Calculated properties

orthorhombic perovskite strontium metaplumbate; GGA-PBEsol (remark: doubtful); orientationally averaged electronic relative permittivity εr,∞: 6.473; n∞ (orientational average): 2.544
Sn2Cs2O3 [R-3m]; GAM (remark: doubtful); orientationally averaged electronic relative permittivity εr,∞: 4.497; n∞ (orientational average): 2.121
SrPtH4 [Immm]; r²SCAN; orientationally averaged electronic relative permittivity εr,∞: 4.841; n∞ (orientational average): 2.200
LuLi2O6I [R-3], pressure: 8 GPa; AK13; orientationally averaged electronic relative permittivity εr,∞: 3.316; n∞ (orientational average): 1.821; signed birefringence (nε − nω): 0.025
Al2Ga2PSbAs2 [Fmm2]; GGA-PBEsol (remark: doubtful); orientationally averaged electronic relative permittivity εr,∞: 12.03; n∞ (orientational average): 3.469
ZrCs2Br5Cl [Cm]; GGA-PBEsol; orientationally averaged electronic relative permittivity εr,∞: 3.619; n∞ (orientational average): 1.902
AuZrPO5 [C2/c]; HLE16; orientationally averaged electronic relative permittivity εr,∞: 3.659; n∞ (orientational average): 1.913
Na2HfWO6 [R-3]; r²SCAN; orientationally averaged electronic relative permittivity εr,∞: 4.730; n∞ (orientational average): 2.175; signed birefringence (nε − nω): 0.019
thallium vanadium sulfide (Tl3VS4) [I-43m]; r²SCAN; orientationally averaged electronic relative permittivity εr,∞: 7.089; n∞ (orientational average): 2.663; signed birefringence (nε − nω): 0.000
Ca4H6BrCl [C2/m]; GGA-PBEsol (remark: doubtful: it relaxed to a cell whose proportions differ from the given one's by over 8%); orientationally averaged electronic relative permittivity εr,∞: 5.066; n∞ (orientational average): 2.251
Zn3BeS4 [I-42m]; r2SCAN+D3(BJ); orientationally averaged electronic relative permittivity εr,∞: 5.327; n∞ (orientational average): 2.308; signed birefringence (nε − nω): -0.007
LiI [P63/mmc]; r²SCAN; orientationally averaged electronic relative permittivity εr,∞: 3.172; n∞ (orientational average): 1.781; signed birefringence (nε − nω): 0.097; vs observed: LiI (Fm-3m): electronic permittivity = 3.8; LiI (NaCl type, Fm-3m): refractive index = 1.96 (single crystal, at 470 nm)
tetragonal strontium zirconium oxide [I4/mcm]; LDA; orientationally averaged electronic relative permittivity εr,∞: 4.674; n∞ (orientational average): 2.162; signed birefringence (nε − nω): 0.032
Tl2MgCaBrCl5 [P1]; GGA-PBEsol (remark: doubtful: the cells may differ in a second way, such as a distortion that only some of them made, so their differences needn't come from the stated change); orientationally averaged electronic relative permittivity εr,∞: 3.815
RhBa4AsCl2 [P2/m]; EV93; orientationally averaged electronic relative permittivity εr,∞: 6.399; n∞ (orientational average): 2.530
Sr2LiNa3O4 [Cm], (100) in-plane biaxial strain of +1%; r2SCAN+D3(BJ)-ATM; orientationally averaged electronic relative permittivity εr,∞: 3.113; n∞ (orientational average): 1.764
Cs2SnF6 [P-3m1]; AM05; orientationally averaged electronic relative permittivity εr,∞: 2.266; n∞ (orientational average): 1.505; signed birefringence (nε − nω): -0.022
barium fluorogermanate (BaGeF6) [Fm-3m], keeping the BaSnF6 lattice; AM05; orientationally averaged electronic relative permittivity εr,∞: 1.773; n∞ (orientational average): 1.331; signed birefringence (nε − nω): 0.000
SnSrS3 [Pnma]; GGA-PBEsol (remark: doubtful); orientationally averaged electronic relative permittivity εr,∞: 9.846; n∞ (orientational average): 3.138
Sc6Ca4O13 [I-43m]; GGA-PBEsol; orientationally averaged electronic relative permittivity εr,∞: 3.214; n∞ (orientational average): 1.793; signed birefringence (nε − nω): 0.000
Sn2SeS3 [R-3m], +2.4% biaxial strain in the (0001) plane; r²SCAN (remark: doubtful); orientationally averaged electronic relative permittivity εr,∞: 6.812; n∞ (orientational average): 2.610
Ba3P2O2Se6 [P-3m1], (0001) in-plane biaxial strain of +1.5%; GGA-PBEsol (remark: doubtful); orientationally averaged electronic relative permittivity εr,∞: 5.376; n∞ (orientational average): 2.319
lithium gallium sulfide (LiGaS2) [I-42d], keeping the LiInS2 lattice; EV93; orientationally averaged electronic relative permittivity εr,∞: 4.395; n∞ (orientational average): 2.096; signed birefringence (nε − nω): 0.129
CsTiO6Cl [P312], +1.2% biaxial strain in the (0001) plane; GGA-PBEsol (remark: doubtful); orientationally averaged electronic relative permittivity εr,∞: 4.037; n∞ (orientational average): 2.009
La2Ge2S3OCl2 [Pm]; GGA-PBEsol (remark: doubtful); orientationally averaged electronic relative permittivity εr,∞: 4.980; n∞ (orientational average): 2.232
AlKSbH [R3m]; GGA-PBEsol; orientationally averaged electronic relative permittivity εr,∞: 6.990; n∞ (orientational average): 2.644; signed birefringence (nε − nω): -0.686
ZnCdSSe [Pm]; r2SCAN+D3(BJ); orientationally averaged electronic relative permittivity εr,∞: 5.914; n∞ (orientational average): 2.432
Ga3AlHg2Se4 [Cm]; GGA-PBEsol (remark: doubtful); orientationally averaged electronic relative permittivity εr,∞: 8.181; n∞ (orientational average): 2.860
cubic double perovskite strontium magnesium molybdenum oxide; r²SCAN; orientationally averaged electronic relative permittivity εr,∞: 4.422; n∞ (orientational average): 2.103; signed birefringence (nε − nω): 0.000
Bi7SbO12 [P1]; r2SCAN+D3(BJ); orientationally averaged electronic relative permittivity εr,∞: 5.091; n∞ (orientational average): 2.256
SnInAl3O8 [Cm]; r²SCAN; orientationally averaged electronic relative permittivity εr,∞: 3.227; n∞ (orientational average): 1.796
BiLuBa2O6 [R-3]; GGA-PBEsol; orientationally averaged electronic relative permittivity εr,∞: 5.218; n∞ (orientational average): 2.284; signed birefringence (nε − nω): -0.019